compound & functional & remark & Allen-Feldman thermal conductivity at 100 K [W/mK] & Allen-Feldman thermal conductivity at 150 K [W/mK] & Allen-Feldman thermal conductivity at 200 K [W/mK] & Allen-Feldman thermal conductivity at 250 K [W/mK] & Allen-Feldman thermal conductivity at 400 K [W/mK] & Allen-Feldman thermal conductivity at 500 K [W/mK] \\
\hline
amorphous As21Se79 & r²SCAN+rVV10 & a learned potential made the glass; this method failed its lab check; its conductivities tend to be low & 0.123 & 0.129 & 0.132 & 0.134 & 0.135 & 0.136 \\
glassy Al$_{19.8}$Si$_{16.8}$O$_{63.4}$ & r²SCAN+rVV10 & a learned potential made the glass; this method failed its lab check; its conductivities tend to be low & 0.478 & 0.696 & 0.854 & 0.971 & 1.17 & 1.24 \\